Calculated properties

BEEF-vdW on rescaled rev-vdW-DF2 geometries gives substitutional Mo on one Al site 1.1 Å below the Al-terminated Al3Ti(110) surface (remark: the same calculation in rev-vdW-DF2 missed its lab check on pure metals) a substitution energy (Mo taken from solid Mo, Al returned to solid Al) of 0.56 eV and a segregation energy (from the like site 4.0 Å deep, negative if this site is favored) of -0.22 eV.

rev-vdW-DF2 gives Ta(CH3O)5/Al3Ta(110) (Al termination, CH3 precoverage 7.5 nm⁻²) (1.86 nm² cell) (remark: this method missed its lab check on clean surfaces; an adsorbed state may be short-lived; it binds differently on the clean surface) a change in adsorption energy from the clean surface (positive if weaker) of 2.81 eV.

DFT-HSE06 predicts that rhombohedral NbBe3 (No. 166) (r2SCAN structure) has a product ρλ of resistivity and mean free path (constant mean free path, along a) of 18.1 ×10⁻¹⁶ Ω m², a product ρλ of resistivity and mean free path (constant mean free path, along c) of 24.8 ×10⁻¹⁶ Ω m² and a product ρλ of resistivity and mean free path (constant mean free path, from the conductivity's mean over directions) of 19.9 ×10⁻¹⁶ Ω m².

ωB97M-V//ωB97X-D3(BJ) gives the gas-phase dissociation Mo(NtBu)(NH2)⁺ → Mo(NH2) + NtBu⁺ (rearranged) (remark: not checked against measurements; a structure keeps a stray imaginary mode) a dissociation energy at 0 K of 3.97 eV.